Calculated properties

Ti3V2W(PO4)6 in R3 by r²SCAN+U → bulk modulus 135 GPa